MgZnO2 in R-3m | SCAN (remark: doubtful: it includes the strain energy of another functional's geometry) | energy relative to the Pmn21 structure -11.34 meV/atom